harmonic transition-state theory on RPBE//rev-vdW-DF2 predicts that Mo(CO)(NO)(a) → Mo(CO)(a) + NO(a) on the molybdenum (110) surface (remark: the saddle has no imaginary mode on a rigid slab; an earlier saddle may be higher) has a log10 k_fwd (s⁻¹) at 200 °C of 5.2, a log10 k_fwd (s⁻¹) at 300 °C of 6.5, a log10 k_fwd (s⁻¹) at 400 °C of 7.4 and a 300 °C reverse rate constant per site at unit coverages, log10(k/s⁻¹) of 10.0. harmonic transition-state theory on r2SCAN+rVV10//rev-vdW-DF2 predicts that the elementary step SiHCH₂CHCH₂* → CH₂CHCH₂* + SiH* on Si-terminated IrSi(011) (b < a < c setting) (remark: the same calculation in rev-vdW-DF2 missed its lab check on barriers) has a log10 k_fwd (s⁻¹) at 200 °C of 5.0, a log10 k_fwd (s⁻¹) at 300 °C of 6.7, a log10 k_fwd (s⁻¹) at 400 °C of 7.8 and a 300 °C reverse rate constant per site at unit coverages, log10(k/s⁻¹) of 7.6. harmonic transition-state theory on rev-vdW-DF2 predicts that the reaction CH3CH2CH2* → CH3CHCH2* + H* on Ni/Si-terminated NiSi(111) (remark: this method missed its lab check on barriers; the barrier may be too low, as DFT didn't follow the whole path) has a log10 k_fwd (s⁻¹) at 200 °C of -0.8, a log10 k_fwd (s⁻¹) at 300 °C of 1.6, a log10 k_fwd (s⁻¹) at 400 °C of 3.3 and a 300 °C reverse rate constant per site at unit coverages, log10(k/s⁻¹) of 0.1. harmonic transition-state theory on rev-vdW-DF2 predicts that Rh(CH₂CHCH₂)₂* + H* -> Rh(CH₂CHCH₂)* + CH₃CHCH₂* on Al/Rh-terminated RhAl (110) (remark: this method missed its lab check on barriers) has a log₁₀(k_1/s⁻¹), forward step, per site with θ = 1 for each adsorbed reactant, T = 200 °C of 4.1, a log₁₀(k_1/s⁻¹), forward step, per site with θ = 1 for each adsorbed reactant, T = 300 °C of 5.8, a log₁₀(k_1/s⁻¹), forward step, per site with θ = 1 for each adsorbed reactant, T = 400 °C of 7.0 and a 300 °C reverse rate constant per site at unit coverages, log10(k/s⁻¹) of 7.7. harmonic transition-state theory on r2SCAN+rVV10//rev-vdW-DF2 gives the reaction Al(Me-amd)(CH3)* → Al(Me-amd)* + CH3* on Al-terminated θ-CuAl2(001) (Me-amd: N,N'-dimethylacetamidinate) (remark: the same calculation in rev-vdW-DF2 missed its lab check on barriers; the barrier may be too low, as DFT didn't follow the whole path) a log10 k_fwd (s⁻¹) at 200 °C of 3.4, a log10 k_fwd (s⁻¹) at 300 °C of 5.6, a log10 k_fwd (s⁻¹) at 400 °C of 7.1 and a 300 °C reverse rate constant per site at unit coverages, log10(k/s⁻¹) of 8.9. harmonic transition-state theory on rev-vdW-DF2 predicts that the reaction Zn(C2H5)(acac)* → Zn(acac)* + C2H5* on Ir(111) (acac: acetylacetonate) (remark: this method missed its lab check on barriers) has a log10 k_fwd (s⁻¹) at 200 °C of 12.6, a log10 k_fwd (s⁻¹) at 300 °C of 12.8, a log10 k_fwd (s⁻¹) at 400 °C of 12.9, a 300 °C reverse rate constant per site at unit coverages, log10(k/s⁻¹) of 10.1 and a log10 of the reactive sticking probability at 300 °C of 0.0. harmonic transition-state theory on RPBE//rev-vdW-DF2 gives the reaction SiH3SiH* → SiH3* + SiH* on Si-terminated NbSi2(10-12) a log10 k_fwd (s⁻¹) at 200 °C of 6.4, a log10 k_fwd (s⁻¹) at 300 °C of 7.5, a log10 k_fwd (s⁻¹) at 400 °C of 8.2 and a 300 °C reverse rate constant per site at unit coverages, log10(k/s⁻¹) of 4.4. harmonic transition-state theory on RPBE//rev-vdW-DF2 predicts that SiH(ads) → H(ads) + Si(ads) on Rh(211) with 20.6 Si atoms per nm² preadsorbed (supercell area of 1.07 nm²) (remark: the surface itself rearranges; the layer rearranges into a lower form than its reference; the layer has a lower arrangement that the search missed; the barrier may be too high, as the path starts above the reactants' lowest state; counts from the reactant's rearranged layer; the top may be too high, as its layer is in a higher form than the reactant's; a lower path, on which other bonds change too, may exist) has a log10 k_fwd (s⁻¹) at 200 °C of -1.2, a log10 k_fwd (s⁻¹) at 300 °C of 1.2 and a log10 k_fwd (s⁻¹) at 400 °C of 2.9. harmonic transition-state theory on rev-vdW-DF2 gives the reaction Ta(NH3)F2* → Ta(NH2)F2* + H* on N-terminated ε-TaN(10-11) (remark: this method missed its lab check on barriers) a log10 k_fwd (s⁻¹) at 200 °C of 6.8, a log10 k_fwd (s⁻¹) at 300 °C of 7.8, a log10 k_fwd (s⁻¹) at 400 °C of 8.5 and a 300 °C reverse rate constant per site at unit coverages, log10(k/s⁻¹) of -5.0. harmonic transition-state theory on r2SCAN+rVV10//rev-vdW-DF2 predicts that the breakup of surface-bound CH₃CH₂CH₂CH into surface-bound CH₃CH₂CH₂C and H fragments on (021)-oriented, Si-terminated C49 TiSi₂ (crystal axes chosen so that a < c < b) (remark: the same calculation in rev-vdW-DF2 missed its lab check on barriers) has a log10 k_fwd (s⁻¹) at 200 °C of 6.5, a log10 k_fwd (s⁻¹) at 300 °C of 7.6, a log10 k_fwd (s⁻¹) at 400 °C of 8.4 and a 300 °C reverse rate constant per site at unit coverages, log10(k/s⁻¹) of 2.7. harmonic transition-state theory on optB88-vdW//rev-vdW-DF2 gives the reaction CH3F* → CH3* + F* on Si-terminated PtSi(011) (axes b < a < c) (remark: the same calculation in rev-vdW-DF2 missed its lab check on barriers) a log10 k_fwd (s⁻¹) at 200 °C of 8.7, a log10 k_fwd (s⁻¹) at 300 °C of 9.2, a log10 k_fwd (s⁻¹) at 400 °C of 9.6, a 300 °C reverse rate constant per site at unit coverages, log10(k/s⁻¹) of -17.7 and a log10 of the reactive sticking probability at 300 °C of -2.6. harmonic transition-state theory on rev-vdW-DF2 gives CuO* + * → Cu* + O* on Cu(111), with * a surface site (remark: this method missed its lab check on barriers; the saddle has no imaginary mode on a rigid slab) a log10 k_fwd (s⁻¹) at 200 °C of 11.4, a log10 k_fwd (s⁻¹) at 300 °C of 11.5, a log10 k_fwd (s⁻¹) at 400 °C of 11.7 and a 300 °C reverse rate constant per site at unit coverages, log10(k/s⁻¹) of 10.8. harmonic transition-state theory on optB88-vdW//rev-vdW-DF2 gives the reaction SiN* → N* + Si* on Si-terminated TaSi₂(10-12) (remark: the same calculation in rev-vdW-DF2 missed its lab check on barriers) a log10 k_fwd (s⁻¹) at 200 °C of 2.2, a log10 k_fwd (s⁻¹) at 300 °C of 4.0 and a log10 k_fwd (s⁻¹) at 400 °C of 5.3. harmonic transition-state theory on optB88-vdW//rev-vdW-DF2 gives CH₃CH(CH₃)OH* → CH₃CH(CH₂)OH* + H* on EtCp-precovered Ru(0001) (1.9 EtCp/nm²) (supercell area of 1.59 nm²) (remark: the same calculation in rev-vdW-DF2 missed its lab check on clean surfaces' barriers; may be too fast, as any rise to the separated fragments isn't counted) a log10 k_fwd (s⁻¹) at 200 °C of 2.3, a log10 k_fwd (s⁻¹) at 300 °C of 4.0 and a log10 k_fwd (s⁻¹) at 400 °C of 5.2. harmonic transition-state theory on r2SCAN+rVV10//rev-vdW-DF2 predicts that cleavage of hydrogen from surface-bound CH₂C, with CHC and H both staying adsorbed, on RuAl(100) terminated by aluminum (remark: the same calculation in rev-vdW-DF2 missed its lab check on barriers) has a log10 k_fwd (s⁻¹) at 200 °C of 3.2, a log10 k_fwd (s⁻¹) at 300 °C of 4.9, a log10 k_fwd (s⁻¹) at 400 °C of 6.1 and a 300 °C reverse rate constant per site at unit coverages, log10(k/s⁻¹) of 7.0. harmonic transition-state theory on r2SCAN+rVV10//rev-vdW-DF2 gives the formation of Al(CH₃CH(CH₂)CH₃)Cl* and CH₃CH(CH₂)CH₃* from Al(CH₃CH(CH₂)CH₃)2Cl* on the Al-terminated (110) facet of γ-phase TiAl (remark: the same calculation in rev-vdW-DF2 missed its lab check on barriers; no saddle, as the path falls straight to the products; the slab's lower magnetic state isn't used) a log10 k_fwd (s⁻¹) at 200 °C of 13.0, a log10 k_fwd (s⁻¹) at 300 °C of 13.0, a log10 k_fwd (s⁻¹) at 400 °C of 13.0, a 300 °C reverse rate constant per site at unit coverages, log10(k/s⁻¹) of 11.9 and a log10 of the reactive sticking probability at 300 °C of 0.0. harmonic transition-state theory on r2SCAN+rVV10//rev-vdW-DF2 gives bond cleavage in adsorbed SiH₄ yielding SiH₃* + H* on the Mo/Si termination of tetragonal MoSi₂(110) (remark: the same calculation in rev-vdW-DF2 missed its lab check on barriers) a log10 k_fwd (s⁻¹) at 200 °C of 11.9, a log10 k_fwd (s⁻¹) at 300 °C of 12.3, a log10 k_fwd (s⁻¹) at 400 °C of 12.5, a 300 °C reverse rate constant per site at unit coverages, log10(k/s⁻¹) of 13.1 and a log10 of the reactive sticking probability at 300 °C of 0.0. harmonic transition-state theory on rev-vdW-DF2 gives loss of a C atom from CHC* to the Al-terminated Al₃Ta(110) surface, leaving CH* + C* (remark: this method missed its lab check on barriers; the saddle has no imaginary mode on a rigid slab) a log10 k_fwd (s⁻¹) at 200 °C of 1.2, a log10 k_fwd (s⁻¹) at 300 °C of 3.2, a log10 k_fwd (s⁻¹) at 400 °C of 4.7 and a 300 °C reverse rate constant per site at unit coverages, log10(k/s⁻¹) of 9.5. harmonic transition-state theory on rev-vdW-DF2 predicts that the reaction Mo(NH)F2* → Mo(NH)F* + F* on Mo/N-terminated β-Mo2N(001) (remark: this method missed its lab check on barriers) has a log10 k_fwd (s⁻¹) at 200 °C of 8.2, a log10 k_fwd (s⁻¹) at 300 °C of 9.0, a log10 k_fwd (s⁻¹) at 400 °C of 9.6 and a 300 °C reverse rate constant per site at unit coverages, log10(k/s⁻¹) of 8.1. harmonic transition-state theory on rev-vdW-DF2 predicts that the reaction Ir(CH3NC(CH3)NCH2)(CO)2* → Ir(CO)2* + CH3NC(CH3)NCH2* on Al/Ir-terminated IrAl(110) (remark: this method missed its lab check on barriers) has a log10 k_fwd (s⁻¹) at 200 °C of 7.3, a log10 k_fwd (s⁻¹) at 300 °C of 8.2, a log10 k_fwd (s⁻¹) at 400 °C of 8.8 and a 300 °C reverse rate constant per site at unit coverages, log10(k/s⁻¹) of 1.7. harmonic transition-state theory on RPBE//rev-vdW-DF2 predicts that HCN(a) → CH(a) + N(a) on NiAl(110)-Al/Ni has a log10 k_fwd (s⁻¹) at 200 °C of -0.8, a log10 k_fwd (s⁻¹) at 300 °C of 1.6, a log10 k_fwd (s⁻¹) at 400 °C of 3.3, a 300 °C reverse rate constant per site at unit coverages, log10(k/s⁻¹) of 1.1 and a log10 of the reactive sticking probability at 300 °C of -12.0. harmonic transition-state theory on rev-vdW-DF2 gives the reaction AlH2(N(CH3)2)* → AlH2* + N(CH3)2* on W(110) (remark: this method missed its lab check on barriers) a log10 k_fwd (s⁻¹) at 200 °C of 8.5, a log10 k_fwd (s⁻¹) at 300 °C of 9.4, a log10 k_fwd (s⁻¹) at 400 °C of 10.0, a 300 °C reverse rate constant per site at unit coverages, log10(k/s⁻¹) of 8.0 and a log10 of the reactive sticking probability at 300 °C of 0.0. harmonic transition-state theory on RPBE//rev-vdW-DF2 gives *Al(C₂H₅)Br → *AlBr + *C₂H₅ on the Al-terminated (110) facet of Al₃Ti a log10 k_fwd (s⁻¹) at 200 °C of 7.5, a log10 k_fwd (s⁻¹) at 300 °C of 8.3, a log10 k_fwd (s⁻¹) at 400 °C of 8.9 and a 300 °C reverse rate constant per site at unit coverages, log10(k/s⁻¹) of 11.2. harmonic transition-state theory on r2SCAN+rVV10//rev-vdW-DF2 gives the reaction ring-C6* → chain-C6* on Al/Co-terminated CoAl(110) (chain-C6: a chain of bare carbon atoms, ring-C6: a ring of bare carbon atoms) (remark: the same calculation in rev-vdW-DF2 missed its lab check on barriers; the slab's lower magnetic state isn't used) a log10 k_fwd (s⁻¹) at 200 °C of 3.6, a log10 k_fwd (s⁻¹) at 300 °C of 5.3, a log10 k_fwd (s⁻¹) at 400 °C of 6.5 and a log10 of the reverse rate constant in s⁻¹ at 300 °C of -9.8.